First-principles data

crystal & symmetry & functional & formation energy [eV/atom] \\
\hline
cubic Sc-Ru-Zn compound ScRuZn$_{6}$ & No. 225 & DFT (PBE) & -0.1 \\
orthorhombic strontium magnesium fluoride (SrMgF$_{4}$) & No. 36 & r2SCAN+rVV10 & -4.1 \\
RbBaCl3 & R-3 & r2SCAN meta-GGA & -2.6 \\
tetragonal Be$_{2}$SeS & No. 115 & r2SCAN meta-GGA & -1.1 \\
monoclinic RaBaPbTeO$_{6}$ & No. 11 & HSE06 hybrid DFT & -1.9 \\
cubic cesium rubidium silver fluoride (Cs$_{2}$RbAgF$_{6}$) & No. 225 & r2SCANh & -2.3 \\
tetragonal cobalt beryllium germanide (Co$_{2}$BeGe$_{2}$) & No. 116 & r2SCAN meta-GGA & 0.0 \\
trigonal strontium ytterbium oxide (SrYb$_{2}$O$_{3}$) & No. 164 & r2SCANh & -3.1 \\
monoclinic magnesium tin iodide (Mg$_{3}$SnI$_{4}$) & No. 11 & r2SCAN+rVV10 & -0.8 \\
orthorhombic potassium barium iron oxide (KBaFeO$_{3}$) & No. 64 & r2SCAN+U & -2.2 \\
orthorhombic CdMnOF$_{2}$ & No. 24 & r2SCAN+U & -2.3 \\
tetragonal scandium boride (ScB$_{4}$) & No. 127 & r2SCAN meta-GGA & -0.5 \\